Calculated properties

We ran mBJ on O6PbSn2Sr [No. 123] (remark: doubtful) and found that its hole mass (harmonic mean over directions) is 1.496 m_e.
When demicheleite-(Br) (BiBrS) is calculated with r2SCAN+D3(BJ), the hole mass (harmonic mean over directions) is 1.139 m_e.
We ran PBE on Ge3Si2 [R3m] (-2.4% biaxial strain in the (0001) plane, other dimensions held) (remark: doubtful: the gap is so narrow that the bands may be inverted) and found that its hole mass (harmonic mean over directions) is 0.120 m_e.
We ran LDA on LiBiSbCl [R3m] (at 1 GPa) (remark: doubtful) and found that its hole mass (harmonic mean over directions) is 0.176 m_e.
When ordered Sn0.5Si0.5O2 [No. 173] is calculated with PBE+D3(BJ), the hole mass (harmonic mean over directions) is 2.997 m_e.
We ran PBE on a nanosheet of NbReS6W (remark: doubtful) and found that its hole mass (harmonic mean over directions) is 3.552 m_e.
We ran PBEsol on AlLa2O6Sc [No. 87] (ε_[100] = -1%, uniaxial) and found that its hole mass (harmonic mean over directions) is 0.946 m_e, its energy relative to the unstrained cell is 0.990 meV/atom and its uniaxial stress, positive in tension is -2.488 GPa.
When Mg5O7Zn2 [No. 166] (ε_[11-20] = -0.75%, uniaxial) is calculated with PBEsol, the hole mass (harmonic mean over directions) is 1.352 m_e, the energy relative to the unstrained cell is 0.512 meV/atom and the uniaxial stress, positive in tension is -2.103 GPa.